First-principles data

At the HSE06-D3(BJ)//r2SCAN+rVV10 level, a neutral Al atom on In's site in H-covered InP(001), 2×2 reconstructed (1 H atom per dimer, A_cell = 1.39 nm²) (remark: r2SCAN+rVV10 missed its lab check) shows a segregation energy from the tenth atomic layer to the second atomic layer (negative if favourable) of 0.12 eV, a segregation energy from the tenth atomic layer to the fourth atomic layer (negative if favourable) of -0.21 eV, a segregation energy from the tenth atomic layer to the sixth atomic layer (negative if favourable) of 0.00 eV and a segregation energy from the tenth atomic layer to the eighth atomic layer (negative if favourable) of -0.06 eV.
According to rev-vdW-DF2//r2SCAN+rVV10, a neutral Ge atom on In's site in H-covered InP(001), 2×2 reconstructed (1 H atom per dimer, A_cell = 1.39 nm²) (remark: r2SCAN+rVV10 missed its lab check) has a segregation energy from the tenth atomic layer to the second atomic layer (negative if favourable) of -0.30 eV, a segregation energy from the tenth atomic layer to the fourth atomic layer (negative if favourable) of -0.29 eV, a segregation energy from the tenth atomic layer to the sixth atomic layer (negative if favourable) of -0.06 eV and a segregation energy from the tenth atomic layer to the eighth atomic layer (negative if favourable) of -0.02 eV.
At the RPBE//r2SCAN+rVV10 level, a neutral Zn atom on In's site in H-covered InP(001), 2×2 reconstructed (1 H atom per dimer, A_cell = 1.39 nm²) (remark: r2SCAN+rVV10 missed its lab check; a carrier lies partly on the slab's underside) shows a segregation energy from the tenth atomic layer to the second atomic layer (negative if favourable) of -0.19 eV, a segregation energy from the tenth atomic layer to the fourth atomic layer (negative if favourable) of -0.21 eV, a segregation energy from the tenth atomic layer to the sixth atomic layer (negative if favourable) of -0.07 eV and a segregation energy from the tenth atomic layer to the eighth atomic layer (negative if favourable) of -0.04 eV.
At the r2SCAN+rVV10 level, a neutral Ga atom on In's site in H-covered InP(001), 2×2 reconstructed (1 H atom per dimer, A_cell = 1.39 nm²) (remark: this method missed its lab check) shows a segregation energy from the tenth atomic layer to the second atomic layer (negative if favourable) of 0.04 eV, a segregation energy from the tenth atomic layer to the fourth atomic layer (negative if favourable) of -0.20 eV, a segregation energy from the tenth atomic layer to the sixth atomic layer (negative if favourable) of 0.00 eV and a segregation energy from the tenth atomic layer to the eighth atomic layer (negative if favourable) of -0.06 eV.
According to RPBE//r2SCAN+rVV10, a neutral Mg atom on In's site in H-covered InP(001), 2×2 reconstructed (1 H atom per dimer, A_cell = 1.39 nm²) (remark: r2SCAN+rVV10 missed its lab check; a carrier lies partly on the slab's underside) has a segregation energy from the tenth atomic layer to the second atomic layer (negative if favourable) of -0.27 eV, a segregation energy from the tenth atomic layer to the fourth atomic layer (negative if favourable) of -0.29 eV, a segregation energy from the tenth atomic layer to the sixth atomic layer (negative if favourable) of -0.08 eV and a segregation energy from the tenth atomic layer to the eighth atomic layer (negative if favourable) of -0.04 eV.
According to ωB97M-V//r2SCAN+rVV10, a neutral Al atom on Ga's site in H-covered GaP(001), 2×2 reconstructed (1 H atom per dimer, A_cell = 1.18 nm²) (remark: r2SCAN+rVV10 missed its lab check) has a segregation energy from the tenth atomic layer to the second atomic layer (negative if favourable) of 0.03 eV, a segregation energy from the tenth atomic layer to the fourth atomic layer (negative if favourable) of -0.02 eV, a segregation energy from the tenth atomic layer to the sixth atomic layer (negative if favourable) of 0.00 eV and a segregation energy from the tenth atomic layer to the eighth atomic layer (negative if favourable) of 0.00 eV.